Computed values

[PBEsol] ZrOSe (space group P4/nmm): volume = 14.6 Å³/atom